{"formula": "α-tin", "sg": "Fd3̄m, #227", "xc": "r²SCAN+SOC", "calculated band gap [eV]": 0.00, "measured": "band gap = 0.0 eV (α, 300 K)"}
{"formula": "monoclinic Cs₄Ca₂Te₃S", "sg": "Cm, #8", "xc": "TASK", "calculated band gap [eV]": 4.46}
{"formula": "monoclinic MgNbVO₂F₈", "sg": "Cm, #8", "xc": "r²SCAN+D3(BJ)", "lattice constant a [Å]": 8.712, "lattice constant b [Å]": 6.534, "density [g/cm³]": 3.055, "mean distance to the nearest neighbour [Å]": 1.815, "β of the conventional cell [°]": 117.5}
{"formula": "ZrCu2Sn", "sg": "P63/mmc", "xc": "HSE", "remark": "doubtful: it includes the strain energy of another functional's geometry", "formation energy [eV/atom]": -0.34}
{"formula": "tetragonal Mg₄AuIn", "sg": "I422, #97", "xc": "SCAN", "formation energy [eV/atom]": -0.36}
{"formula": "ZrZnAg", "sg": "P4/nmm", "xc": "r²SCAN", "resistivity from phonons at 300 K (in the basal plane) [μΩ cm]": 33.09, "resistivity from phonons at 300 K (along c) [μΩ cm]": 38.11, "electron-phonon coupling constant λ": 0.627, "electrons' mean free path at 300 K [nm]": 3.994}
{"formula": "Ca3Al2S6", "sg": "R3", "xc": "GGA-PBEsol", "remark": "doubtful", "hole mass (harmonic mean over directions) [m_e]": 3.887}
{"formula": "tetragonal MgGaAl", "sg": "I4mm, #107", "xc": "HSE", "formation energy [eV/atom]": -0.02}
{"formula": "hexagonal NbPtGe", "sg": "P6₃mc, #186", "xc": "SOGGA", "density of states within about 0.2 eV of the Fermi level [states/eV per atom]": 0.680}
{"formula": "tetragonal Pd₂CuAl₃", "sg": "P4/mmm, #123", "xc": "HSE", "bulk modulus [GPa]": 150}
{"formula": "rhombohedral HgCd₃S₂Se₂", "sg": "R3m, #160", "xc": "vdW-DF3-opt1", "volume [Å³/atom]": 21.6}
{"formula": "trigonal AgAlSe₂ (silver aluminum selenide)", "sg": "P3m1, #156", "case": "+1.5% uniaxial strain along [1-100], other dimensions held", "xc": "evGW0@r²SCAN", "calculated smallest direct gap [eV]": 2.169, "measured": "unstrained AgAlSe2 (chalcopyrite, I-42d): band gap = 2.55 eV"}
{"formula": "tetragonal CuAgZnGeS₄", "sg": "I4̄, #82", "xc": "LDA", "remark": "doubtful: the gap is so narrow that the bands may be inverted", "hole mass (harmonic mean over directions) [m_e]": 0.183}
{"formula": "Li3SbSe2Te2", "sg": "Cmm2", "xc": "MACE-MPA-0 (machine-learned potential)", "bulk modulus [GPa]": 7}
{"formula": "D03 Fe₃Ga", "case": "+2.25% shear strain between [001] and [110]", "xc": "SevenNet-l3i5 (machine-learned potential)", "remark": "without LO-TO splitting", "highest zone-center phonon [cm-1]": 247}
{"formula": "Pb2CdSnSe4", "sg": "P2/m", "xc": "HSE", "formation energy [eV/atom]": -0.54}